Cs2V2O6·H2O in Pbcm by r²SCAN => bulk/shear modulus ratio 2.45, longitudinal sound velocity vL 3.23 km/s, transverse speed of sound 1.66 km/s, mean sound speed 1.86 km/s, Debye characteristic temperature 211 K, κ_min 0.53 W/(m K)
Sr2Co3O8 in P-1 by r2SCAN+U => mean Sr Bader volume 17.0 Å³, mean Co Bader volume 6.9 Å³, mean O Bader volume 12.7 Å³